DFT results

formula	symmetry	theory	result
MgCdZn2S4	I-42m, tetragonal	HSE06 hybrid DFT	calculated min. direct gap 3.26 eV; calculated E_gap with SO coupling 3.23 eV
FeGeSi30	P1, triclinic	r2SCAN meta-GGA	density 2.51 g/cm³; E_compound − E_competing phases 107 meV/atom; cohesive energy of the solid 4.56 eV per atom
PbBi4Te7	P-3m1, trigonal	optB86b-vdW	magnetic moment 0.0 μB per atom
In8W(PF6)7F6	P-1, triclinic	r2SCAN meta-GGA	density 3.79 g/cm³; E_compound − E_competing phases 61 meV/atom; cohesive energy of the solid 4.07 eV per atom
InTe2	P-3m1, trigonal	r2SCAN meta-GGA	ΔHf -0.2 eV per atom
InAlO3	P63/mmc	HSE06 hybrid DFT	high-frequency dielectric constant 3.49; lowest zone-center optical phonon frequency 97 1/cm; highest Γ-point phonon frequency including LO–TO splitting 790 1/cm
La4O4Se3	Amm2, orthorhombic	HSE06 hybrid DFT	ΔHf -3.0 eV per atom
Cs2InCl5	P4/mmm, tetragonal	r²SCAN+rVV10	magnetic moment 0.0 μB per atom